Simulation summary

a-InGaZnO₄ at a low density of 5.53 g/cm³, O atom (of a hydroxyl; neighbours Ga at 1.86 Å (which has 4 O), Ga at 1.90 Å (4 O); H at 1.033 Å; 1.03 Å from the defect) at interstitial H (charge +1; as a hydroxyl; nearest metals Ga at 2.3 Å, Ga at 2.3 Å, Zn at 2.5 Å, In at 2.9 Å and In at 3.0 Å) by LAK on r2SCAN geometries (remark: such values missed their lab check; a learned potential made the glass; includes a lasting rearrangement of the glass) -> quadrupole coupling C_Q of ¹⁷O 6.64 MHz, field-gradient asymmetry η 0.12